monoclinic Zr2RhGa3 (Cm)
functional: DFT-r2SCAN
lightness (L*): 75
a* value: 2
b* (CIELAB color): 0.00
chroma (C*ab): 2